First-principles data

formula, symmetry, functional, E_form [eV per atom]
La5Ga2Bi, I4/mcm, r2SCAN+rVV10, -0.71
PbGeS2, "P21/c, no. 14", HSE06+D3, -0.45